DFT-PBE run on NbWO4 (space group Cmmm) finished: electronic DOS in a window of about ±0.2 eV centered on the Fermi energy = 0.467 states/eV per atom